DFT results

| Compound | Symmetry | Theory | Remark | Energy of formation [eV/atom] | measured |
|---|---|---|---|---|---|
| rhombohedral AgCo4Ga2Ni | R-3m, rhombohedral | r2SCAN | - | 0.10 | - |
| trigonal Mo4Nb2Ru3 | P-3m1, trigonal | TM | doubtful: it includes the strain energy of another functional's geometry | 0.09 | - |
| rhombohedral Hg2S5Se2Zn5 | R3m, rhombohedral | r2SCAN | - | -0.70 | - |
| hexagonal GaPtZn2 | P6_3/mmc, hexagonal | PBEsol | - | -0.42 | - |
| triclinic Cl3I | P-1, triclinic | r2SCAN | doubtful: it includes the strain energy of another functional's geometry | -0.33 | formation enthalpy -89.5 kJ/mol (298 K) |
| rhombohedral Al5As4In2P3 | R3m, rhombohedral | r2SCAN | - | -0.56 | - |
| tetragonal GaNiPdPt | P4/nmm, tetragonal | HSE06 | - | -0.52 | - |
| monoclinic Ag2Au6BiSb | C2, monoclinic | PBEsol | - | 0.03 | - |